DFT results

Compound  Space group  System  Functional  Remark  Result
Si-O scission by HF₂⁻ (aqueous, HSQ cluster model SiH₃-OSiH₃)  -  3 added explicit waters, c(etchant) = 1 mol/L, along the associative path  ωB97M-V/SMD//B3LYP-D4  this method missed its lab check  Gibbs free energy barrier at 25 °C (largest rise from the reactants or any preceding minimum) 60.6 kJ/mol; per-bond log10 TST rate (rate in s⁻¹) for 1 M etchant at T = 25 °C 2.2; decimal logarithm of the second-order Eyring rate coefficient per bond in dm³ mol⁻¹ s⁻¹ at 25 °C and infinite dilution 2.2
amorphous 3:1:2 indium-gallium-zinc oxide  -  O atom (bonded to 1 In, 1 Ga and 1 Zn; 2.64 Å from the defect) at interstitial H (charge -1; as H on metal; nearest metals In at 1.7 Å, Ga at 1.9 Å, Zn at 2.9 Å, Ga at 3.0 Å and Ga at 3.2 Å)  r2SCAN meta-GGA  not checked against measurements; a learned potential made the glass; usually not the lowest form at this charge; without the cell's charged background, about 0.2 eV higher per unit of positive charge; with the core hole its sign may differ  O 1s binding energy shift in the initial-state approximation, relative to the O mean in the pristine film -0.35 eV; initial-state O 1s core-level shift (CLS) from the same atom's binding energy in the pristine structure -0.18 eV
clean (110) surface of RuAl  -  C atom (bonded to 3 H and C; one of 2 alike) of intact adsorbed acetone, adsorbed at a surface density of 1.00 × 10¹⁴ per cm²  RPBE ΔSCF on r2SCAN+rVV10 geometries  not checked against measurements  core-level C 1s binding-energy shift (relative to C bonded to 3 H and C in gaseous acetone, after adding the adsorbate-free surface's work function) -1.94 eV
gaseous InF3(thf)⁺  -  doublet, rearranged, cation of: trifluoro(tetrahydrofuran)indium  ωB97X-D3(BJ)  -  In-F distance (min.) 1.899 Å; indium–oxygen distance 2.113 Å
GaN(0001) surface with hydrogen adatoms  -  reaction InCH3(g) + H* → InH(CH3)* (insertion in a surface bond) at a surface Ga atom, H on 3 of every 4 surface atoms, 1.05 nm² slab cell  HSE06-D3(BJ)//r2SCAN+rVV10  not checked against measurements; other bonds change too  energy barrier of the reverse step 1.62 eV
heavily doped InGaZnO₄ (R3m) in which 1.4×10²¹ antimony atoms per cm³ replace 11.1% of the indium atoms  -  crystalline, Ga and Zn in distinct layers, ordered neutral dopants, lattice constants fixed at pristine r2SCAN values, SOC neglected  r2SCAN meta-GGA  not checked against measurements  calculated mean height above the valence band edge of the impurity band in the forbidden gap 1.52 eV; calculated lower edge of the in-gap impurity band relative to the VBM 1.03 eV; calculated E_max(in-gap impurity band) − Ev 1.63 eV; electron filling of the in-gap dopant band 100 %; Sb character of the in-gap impurity band 30 %; total projected weight of the in-gap impurity states on Sb's neighbors 52 %
cyclic SiSiSi adsorbed on the Ru(0001) surface  -  -  RPBE//rev-vdW-DF2  the same calculation in rev-vdW-DF2 missed its lab check; an adsorbate's atoms are at most weakly bonded to each other  E_f (vs. SiH₄(g), H₂(g)) -2.75 eV
IrH* dissociation to Ir* + H* at the Al/Ir-terminated IrAl(110) surface  -  -  RPBE//rev-vdW-DF2  this method puts whole depositions too far uphill  reaction energy with each species adsorbed separately -0.11 eV
tetragonal zirconia  -  Re incorporated on the Zr sublattice (ReZr)  HSE06 hybrid DFT  -  ZPL of the conduction-band-to-defect transition (initial charge state +2) 2.91 eV; E_rel (e⁻ capture at q = +2) 0.96 eV; average phonon energy for electron capture in charge state +2 88 meV; classical electron capture barrier ΔEb (initial charge +2) 0.98 eV; vertical emission energy for radiative electron capture by the +2 state 1.94 eV; spectral width of the emission at room temperature (e⁻ capture, initial q = +2) 0.71 eV
nickel monoaluminide  Pm3̄m, #221  vacancy-mediated migration of W, substitutional on the Ni site, paired with V_Ni  RPBE on r2SCAN geometries  not checked against measurements  solute–vacancy binding enthalpy at 0 K (positive when the pair is bound) 0.11 eV
silicon  -  Zn–F defect pair (Zn_Si–Fᵢ), charge state 0, total spin 1/2, point group approx. Cs  HSE06 hybrid DFT  -  integrated spin density summed over all F sites 0.02 electrons; integrated spin density summed over all Si sites 0.85 electrons; integrated spin density summed over all Zn sites 0.13 electrons
isolated neutral Li–I diatomic system  -  different orbitals for different spins, lowest state found  scalar-relativistic ωB97M-V  unlike r2SCAN's  N↑ − N↓ at 0.1 Å separation 0.00
bare W(110)  -  MoCl5 adsorbed on a full inhibitor layer of diethyl sulfide (bound by Et2S → C2H5S* + C2H5*; 2.7 per nm²), less one molecule per cell,, 1.48 nm² cell, gas at 10 Pa  transition-state theory on rev-vdW-DF2//r2SCAN+rVV10  not checked against measurements; the inhibitors move aside, over an unknown barrier; with estimated vibrations  log10 θeq of the intact molecule at 400 °C, neglecting reactions 0.0
bare Rh(111)  -  etch step NF3(g) → 2 F (each on 2 Rh) + F (on 3 Rh) + N (on 3 Rh) (NF3 breaking its N-F bond), 0.99 nm² cell  transition-state theory on RPBE//r2SCAN+rVV10  not checked against measurements; its electronic state is in doubt; r2SCAN+rVV10's magnetism here may be an artefact  log10 of the reaction rate per free site (s⁻¹) from the gas at 1 Torr and 600 °C -0.1
TiSi2  Fddd  randomly placed B atoms on Si sites, 6.2 per 100 lattice sites, or 9% of the Si sites  LDA on PBEsol geometries  -  g(EF), electronic density of states per atom at the Fermi level 0.42 states/(eV atom)
the gas-phase reaction ZnCl(NSi2H6) → ZnCl + NSi2H6  -  NSi2H6: disilylamido  PBE0-D3(BJ)  -  d(Zn-N) to the leaving ligand in the reactant 1.810 Å; total WMBO to the leaving ligand 0.46; relaxed force constant (1/compliance constant) of the scissile bond 329 N/m; sum of Bader atomic charges over the leaving ligand in the reactant -0.55 e; electronic dissociation energy to frozen fragments 377 kJ/mol
the gas-phase dissociative electron attachment e⁻ + SeH(CF3) → Se(CF3)⁻ + H  -  -  ωB97M-V//ωB97X-D3(BJ)  not checked against measurements  thermodynamic energy threshold E_thr at 0 K 0.35 eV
amorphous oxide of In and Ga in the atomic ratio 2:1  -  In atom (bonded to 6 O; to 7 O without the defect; 2.57 Å from the defect) at an O vacancy (charge +2; the missing O was bonded to 3 In and 1 Ga; nearest metals Ga at 2.1 Å, In at 2.2 Å, In at 2.6 Å, In at 2.6 Å and Ga at 3.3 Å)  LAK on r2SCAN geometries  such values missed their lab check, which had only other elements; a learned potential made the glass  ¹¹⁵In quadrupolar coupling constant C_Q 268 MHz
SiMe3Cl adsorbed on a free monolayer of MoS2, with one top S in 16 missing  -  undissociated, 0.72 molecules/nm²  rev-vdW-DF2//r2SCAN+rVV10  not checked against measurements  energy of adsorption, negative when adsorption is favorable -0.42 eV
NO* → N* + O* on the Si-terminated PtSi(011) surface (b < a < c setting)  -  -  optB88-vdW//rev-vdW-DF2  not checked against measurements; the surface itself rearranges  reaction energy with each species adsorbed separately -1.87 eV
low-cristobalite SiO₂ (101) facet terminated by single silanols at 4.9/nm²  -  C atom (in a molecule with no bond to the surface; bonded to 2 H and 2 C; C-C 1.49 to 1.52 Å) of intact adsorbed butanal, adsorbed at a surface density of 0.61 × 10¹⁴ per cm²  r2SCAN ΔSCF on r2SCAN+rVV10 geometries  not checked against measurements; at best metastable, as a reacted form is lower  core-level C 1s binding-energy shift (relative to C bonded to 2 H and 2 C in gaseous butanal, 1.50 and 1.52 Å from its heavy neighbours) 0.11 eV; initial-state part of the C 1s shift (relative to C bonded to 2 H and 2 C in gaseous butanal, 1.50 and 1.52 Å from its heavy neighbours) 0.79 eV; final-state (screening) part of the C 1s shift (relative to C bonded to 2 H and 2 C in gaseous butanal, 1.50 and 1.52 Å from its heavy neighbours) -0.68 eV
oxygen vacancy near the a-ZrO₂/a-Al₂O₃ interface  -  z = 5.2 Å into a-Al₂O₃ (z = 0 at interface 2), bonding neighbors: 3 Al  TASK  one site in one model; shallow levels aren't counted; a lower structure may be missing  stable defect charge at EF − EV = 0, with EV that of a-ZrO₂ 2 e; stable charge q with the Fermi energy at the amorphous ZrO₂ conduction-band edge 0.00 e
aqueous In-N scission with HCl as the etching species (InCl₂(H₂O)-NH₂ cluster for InN)  -  reactants plus 3 explicit H2O, preformed etchant complex conc. 1 M, incoming group attaches to the metal first  r2SCAN-D4/SMD//B3LYP-D4  this method missed its lab check; the metal has fewer neighbors than in many solids, so may react far more easily than its film; the metal may hold too few waters; ωB97M-V's barriers on metals are below measured ones  Gibbs free energy barrier at 25 °C (largest rise from the reactants or any preceding minimum) 48.7 kJ/mol; base-10 logarithm of the per-bond Eyring rate in s⁻¹ at 25 °C and a pre-associated etchant concentration of 1 mol L⁻¹ 4.3
amorphous oxide of Ga and Zn in the atomic ratio 2:1  -  O atom (bonded to 2 Ga; 2.91 Å from the defect) at an O vacancy holding one H (charge -1; as H on metal; the missing O was bonded to 3 Ga; nearest metals Ga at 1.8 Å, Ga at 2.4 Å, Ga at 2.5 Å, Ga at 2.6 Å and Zn at 3.0 Å)  r2SCAN meta-GGA  not checked against measurements; a learned potential made the glass; metals trap two of the electrons, and in HSE06 such forms are almost never as stable as charge +1; without the cell's charged background, about 0.2 eV higher per unit of positive charge; with the core hole its sign may differ  O 1s binding energy shift in the initial-state approximation, relative to the O mean in the pristine film -0.48 eV; initial-state O 1s core-level shift (CLS) from the same atom's binding energy in the pristine structure -0.23 eV
clean Mo(110) surface  -  reaction Ta(NtBu)(NMe2)3 → Ta(NMe2)3* + NtBu* (Ta(NtBu)(NMe2)3 = (tert-butylimido)tris(dimethylamido)tantalum), in-plane cell area 1.12 nm², pressure of the gas 10 Pa  transition-state theory on rev-vdW-DF2//r2SCAN+rVV10  this method missed its lab check on sticking probabilities; crowded by its periodic images; with estimated vibrations  log10(net TOF / s⁻¹) at 150 °C, without competing reactions 4.0; log10(net TOF / s⁻¹) at 250 °C, without competing reactions 4.1; log10(net TOF / s⁻¹) at 350 °C, without competing reactions 4.0; log10(net TOF / s⁻¹) at 450 °C, without competing reactions 4.0
Zr(NEtMe)4 adsorbed on bare bixbyite Y2O3(111)  -  coverage 0.52 per nm², intact  HSE06-D3//r2SCAN+rVV10  not checked against measurements  energy of adsorption, negative when adsorption is favorable -3.72 eV
aluminum nitride  -  Ca incorporated on the Al sublattice (CaAl), charge state -1  r2SCAN meta-GGA  -  off-centre shift of calcium relative to the lattice site 0.03 Å
CH₃CHCHCH₂(ads) → CH₂CHCHCH₂(ads) + H(ads) on the Ir(211) surface  -  -  RPBE//rev-vdW-DF2  not checked against measurements  reaction energy with each species adsorbed separately -0.49 eV
single Cd atom on free-standing ML h-BN with an B-rich 5-7 tilt grain boundary (B-B bonds, misorientation 21.8°)  -  at its adsorption site for approach from above  r2SCAN+rVV10  -  Bader partial charge of cadmium 0.06 e; atomic moment of cadmium by Hirshfeld analysis 0.00 Bohr magnetons; total spin magnetic moment 0 Bohr magnetons; shortest cadmium–boron distance 3.02 Å
CH₃ adsorbate on the Si termination of hexagonal MoSi₂(101̄1)  -  -  rev-vdW-DF2  this method missed its lab check on binding energies  harmonic free energy of adsorption at 10 Pa and 200 °C -1.24 eV; harmonic free energy of adsorption at 10 Pa and 300 °C -1.00 eV; harmonic free energy of adsorption at 10 Pa and 400 °C -0.77 eV
clean Al(111) surface  -  O atom (bonded to C) of intact adsorbed CO, adsorbed at a surface density of 0.91 × 10¹⁴ per cm²  r2SCAN+rVV10  -  O–C bond length 1.14 Å; vertical offset Δz from the highest non-H atom of the pre-adsorption surface 3.3 Å
tungsten trioxide  P2₁/c, #14  Ga incorporated on the W sublattice (GaW)  HSE06 hybrid DFT  the host's gap is unsure  double donor level (+2/+1) above Ev 1.39 eV; double donor level (+2/+1) below Ec 1.71 eV